{"formula": "bcc In", "case": "initial space group I4/mmm", "xc": "GGA-PBE", "density of electronic states g(E) within roughly 0.2 eV on either side of the Fermi level [states/eV per atom]": 0.474, "average Fermi velocity [10⁵ m/s]": 14.57, "single-crystal elastic constant C11 [GPa]": 34.42, "single-crystal elastic constant C12 [GPa]": 35.65, "single-crystal elastic constant C44 [GPa]": 9.58, "energy relative to the body-centred cubic (bcc) structure [meV/atom]": -0.11}